DFT results

crystal & space group & system & functional & remark & result \\
\hline
BiGaTe & Cm & N on Te's site, site 2a at 0.25 0 0.68 & r2SCAN+rVV10 with HSE06 band edges & - & number of unpaired spins in charge state 0 1; number of unpaired spins in charge state -1 0.00 \\
monoclinic Au2F8Zn & P21/c, #14 & Zn_Au & r2SCAN with HSE06 band edges & further charges may be stable & number of unpaired spins in charge state 0 1; number of unpaired spins in charge state -1 0.00 \\
2H-molybdenum(IV) telluride & P63/mmc, #194 & H_i & r2SCAN+rVV10 with HSE06 band edges & - & number of unpaired spins in charge state +1 0.00; number of unpaired spins in charge state 0 1 \\
wolframite-type gallium orthotantalate & - & Ga_i & r2SCAN with HSE06 band edges & further charges may be stable & number of unpaired spins in charge state +3 0.00; number of unpaired spins in charge state +2 1; number of unpaired spins in charge state +1 0.00 \\